Computed values

According to TASK, the H interstitial at Si<sub>3</sub>N<sub>4</sub>/polar GaN interfaces (in a-Si<sub>3</sub>N<sub>4</sub>, 4.7 Å from the Si<sub>3</sub>N<sub>4</sub>/GaN(000-1) interface (N face, interface 2), bound to 1 N for q = +1 and 1 Si for q = -1) (remark: one site in one model; shallow levels aren't counted) has a preferred charge state in the p-type limit (Fermi level at the GaN VBM) of 1 e and a stable charge state for the Fermi level at the GaN conduction band minimum of -1 e.
According to HISS, an N vacancy with added OH near the interface of Al2O3 on GaN(0001) (interface 1 (Al<sub>2</sub>O<sub>3</sub> on Ga-polar GaN(0001)), 1.5 Å into the GaN) (remark: one site in one model; shallow levels aren't counted; the passivant doesn't stay bonded at the defect) has a preferred charge state in the p-type limit (Fermi level at the GaN VBM) of 2 e and a stable charge state for the Fermi level at the GaN conduction band minimum of 0.00 e.
According to r²SCAN, an N vacancy with added F near the Al<sub>2</sub>SiO<sub>5</sub>/GaN(0001) interface (interface 2 (Al<sub>2</sub>SiO<sub>5</sub> on N-polar GaN(000-1)), 0.8 Å into the GaN) (remark: one site in one model; shallow levels aren't counted; includes a wider rearrangement of the stack; its depth differs with its charge) has a preferred charge state in the p-type limit (Fermi level at the GaN VBM) of 2 e and a stable charge state for the Fermi level at the GaN conduction band minimum of 0.00 e.